Calculated properties

Q: What does optB88-vdW//rev-vdW-DF2 give for the reaction Hdmpd* → dmpd* + H* on Ru(10-11) (Hdmpd: 2,4-dimethyl-1,3-pentadiene, dmpd: 2,4-dimethylpentadienyl) (remark: not checked against measurements)?
A: The reaction energy (each species adsorbed separately) is -0.41 eV.